Within r2SCAN+rVV10, the reaction SiCl2(g) + H* → SiHCl2* (insertion in a surface bond) at a surface C atom at a step's edge on H-terminated 4H-SiC(0001) with bilayer steps (2.62 nm² surface cell) is found to have a transition-state interatomic distance of the Si–C bond made in the reaction of 2.61 angstrom, a transition-state interatomic distance of the Si–H bond made in the reaction of 1.47 angstrom, a d(C–H) at the TS (bond cleaved) of 1.87 angstrom and a lower bound on ν_imag at the transition state of 1094 cm-1.